First-principles data

Formula & Space group & Method & Curie temperature [K] & Mean field temperature [K] & Curie Weiss temperature [K] & Magnon bandwidth [meV] \\
\hline
Co6 Nb1 Ti5 & Immm, #71 & r2SCAN & 546 & 674 & 663 & 543 \\